DFT results

r2SCAN+rVV10 shifted to the HSE06 gap run on C12H14N2 (P21) finished: refractive index at long wavelengths = 1.73, electronic permittivity = 2.98, refractive index at 589 nm = 1.76, birefringence at long wavelengths = 0.075, birefringence at 589 nm = 0.082, Abbe number = 29
r2SCAN shifted to the HSE06 gap run on CsGaSiO4 (P6_3) finished: refractive index at long wavelengths = 1.62, electronic permittivity = 2.61, refractive index at 589 nm = 1.63, birefringence at long wavelengths = 0.015, birefringence at 589 nm = 0.016, Abbe number = 66
r2SCAN shifted to the HSE06 gap run on YBiO3 (C2/c) finished: refractive index at long wavelengths = 2.10, electronic permittivity = 4.40, refractive index at 589 nm = 2.16, birefringence at long wavelengths = 0.050, birefringence at 589 nm = 0.060, Abbe number = 25
r2SCAN+U+rVV10 shifted to the HSE06 gap run on Fe(CO3)(SO4) (P-1) finished: refractive index at long wavelengths = 1.89, electronic permittivity = 3.56, refractive index at 589 nm = 2.20, birefringence at long wavelengths = 0.495, birefringence at 589 nm = 1.096, onset of direct absorption at 1 per μm = 2.41 eV
r2SCAN shifted to the HSE06 gap run on SrCeSiO5 (C2/c) finished: refractive index at long wavelengths = 1.84, electronic permittivity = 3.38, refractive index at 589 nm = 1.88, birefringence at long wavelengths = 0.112, birefringence at 589 nm = 0.122, Abbe number = 29
r2SCAN shifted to the HSE06 gap run on Sr2InIrO6 (C2/m) finished: refractive index at long wavelengths = 2.48, electronic permittivity = 6.13, refractive index at 589 nm = 2.15, birefringence at long wavelengths = 0.188, birefringence at 589 nm = 0.619, onset of direct absorption at 1 per μm = 1.42 eV
r2SCAN+U shifted to the HSE06 gap run on Sr2PbMnO6 (P21/c) finished: refractive index at long wavelengths = 2.45, electronic permittivity = 6.02, refractive index at 589 nm = 2.84, birefringence at long wavelengths = 0.018, birefringence at 589 nm = 0.022, onset of direct absorption at 1 per μm = 2.20 eV
r2SCAN shifted to the HSE06 gap run on SnPO4 (C2/m) finished: refractive index at long wavelengths = 1.81, electronic permittivity = 3.28, refractive index at 589 nm = 1.85, birefringence at long wavelengths = 0.068, birefringence at 589 nm = 0.071, Abbe number = 33
r2SCAN+rVV10 shifted to the HSE06 gap run on C12H11FeNO5S (P-1) finished: refractive index at long wavelengths = 1.85, electronic permittivity = 3.42, refractive index at 589 nm = 1.91, birefringence at long wavelengths = 0.147, birefringence at 589 nm = 0.166, Abbe number = 20
r2SCAN+U shifted to the HSE06 gap run on MnGe(BO3)2 (R-3) finished: refractive index at long wavelengths = 1.79, electronic permittivity = 3.21, refractive index at 589 nm = 1.81, birefringence at long wavelengths = 0.078, birefringence at 589 nm = 0.081, Abbe number = 59
r2SCAN+rVV10 shifted to the HSE06 gap run on NaPb2LaBr8 (P2/m) finished: refractive index at long wavelengths = 2.00, electronic permittivity = 4.01, refractive index at 589 nm = 2.08, birefringence at long wavelengths = 0.034, birefringence at 589 nm = 0.037, Abbe number = 18
r2SCAN shifted to the HSE06 gap run on SmScSe3 (Cmcm) finished: refractive index at long wavelengths = 2.90, electronic permittivity = 8.39, refractive index at 589 nm = 3.32, birefringence at long wavelengths = 0.094, birefringence at 589 nm = 0.080, onset of direct absorption at 1 per μm = 1.87 eV
r2SCAN+U shifted to the HSE06 gap run on NaNi(SO4)2 (P-3) finished: refractive index at long wavelengths = 2.53, electronic permittivity = 6.41, birefringence at long wavelengths = 1.274, birefringence at 589 nm = 1.053, onset of direct absorption at 1 per μm = 1.25 eV, theoretical onset above band gap = 0.10 eV
r2SCAN+rVV10 shifted to the HSE06 gap run on K2ReBr6 (potassium hexabromorhenate) (C2/m) finished: refractive index at long wavelengths = 1.99, electronic permittivity = 3.95, refractive index at 589 nm = 2.09, birefringence at long wavelengths = 0.013, birefringence at 589 nm = 0.027, Abbe number = 11
r2SCAN shifted to the HSE06 gap run on EuCuScS3 (Cmcm) finished: refractive index at long wavelengths = 2.84, electronic permittivity = 8.09, refractive index at 589 nm = 2.67, birefringence at long wavelengths = 0.262, birefringence at 589 nm = 0.361, onset of direct absorption at 1 per μm = 1.43 eV
r2SCAN+U+rVV10 shifted to the HSE06 gap run on Bi2FeO(SeO3)2Cl3 (P2_1/m) finished: refractive index at long wavelengths = 2.19, electronic permittivity = 4.81, refractive index at 589 nm = 2.28, birefringence at long wavelengths = 0.058, birefringence at 589 nm = 0.070, Abbe number = 16
r2SCAN+U+rVV10 shifted to the HSE06 gap run on Na3Tl3VCl8 (R-3m) finished: refractive index at long wavelengths = 1.83, electronic permittivity = 3.35, refractive index at 589 nm = 1.88, birefringence at long wavelengths = 0.070, birefringence at 589 nm = 0.077, onset of direct absorption at 1 per μm = 4.75 eV
r2SCAN+rVV10 shifted to the HSE06 gap run on Rb3SmTb2S6 (C2/m) finished: refractive index at long wavelengths = 2.16, electronic permittivity = 4.65, refractive index at 589 nm = 2.26, birefringence at long wavelengths = 0.094, birefringence at 589 nm = 0.119, Abbe number = 15
r2SCAN+rVV10 shifted to the HSE06 gap run on AlSb2Se2Cl4 (P-1) finished: refractive index at long wavelengths = 2.45, electronic permittivity = 6.00, refractive index at 589 nm = 2.81, birefringence at long wavelengths = 0.506, birefringence at 589 nm = 1.054, onset of direct absorption at 1 per μm = 1.85 eV
r2SCAN shifted to the HSE06 gap run on ZrTiRh2Bi2 (Pm) finished: refractive index at long wavelengths = 4.22, electronic permittivity = 17.8, refractive index at 589 nm = 6.24, birefringence at long wavelengths = 0.009, birefringence at 589 nm = 0.041, onset of direct absorption at 1 per μm = 1.72 eV
r2SCAN shifted to the HSE06 gap run on TaSbO4 (Pnna) finished: refractive index at long wavelengths = 2.23, electronic permittivity = 4.99, refractive index at 589 nm = 2.31, birefringence at long wavelengths = 0.094, birefringence at 589 nm = 0.108, Abbe number = 22 [expt.: TaSbO4 (stibiotantalite, Pna21): refractive index = 2.374 (at 589 nm, least principal value), size of the birefringence = 0.08 (single crystal, at 589 nm)]
r2SCAN shifted to the HSE06 gap run on K3NbO3S (P21/m) finished: refractive index at long wavelengths = 1.78, electronic permittivity = 3.16, refractive index at 589 nm = 1.82, birefringence at long wavelengths = 0.073, birefringence at 589 nm = 0.093, Abbe number = 26
r2SCAN+rVV10 shifted to the HSE06 gap run on NaTlNpS3 (P2_1/m) finished: refractive index at long wavelengths = 2.53, electronic permittivity = 6.41, refractive index at 589 nm = 2.89, birefringence at long wavelengths = 0.099, birefringence at 589 nm = 0.232, onset of direct absorption at 1 per μm = 2.07 eV
r2SCAN shifted to the HSE06 gap run on pyrochlore Pu2Zr2O7 finished: refractive index at long wavelengths = 2.17, electronic permittivity = 4.71, refractive index at 589 nm = 2.29, onset of direct absorption at 1 per μm = 2.54 eV, theoretical onset above band gap = 0.07 eV, onset of direct absorption at 10 per μm = 2.97 eV